formula; case; functional; remark; E(TS) − E(free molecule) − E(empty glass) [eV]
a-GeO2; reaction Ge-O + CH3OH → Ge-OCH3 + H-O of one molecule with one Ge-O bond, lowest found in a search over such bonds; rev-vdW-DF2 on r2SCAN+rVV10 geometries; "barely checked against measurements; a learned potential made the glass; probably about 0.2 eV too low, to judge by coupled cluster on molecules; the attacked bond doesn't fully break"; -0.26